* TiHf2S6 (C2/m): GLLB-SC calculated energy gap 1.22 eV
* Hf2MgO5 (Cmcm): DFT-PBE calculated energy gap 4.89 eV
* cubic barium chloride(110) surface, film 15.5 angstroms in thickness: HSEsol calculated energy gap 5.96 eV
* Fe3Pt, film with its surfaces parallel to the (111) planes, ~8 Å thick: DFT-PBE calculated energy gap 0.00 eV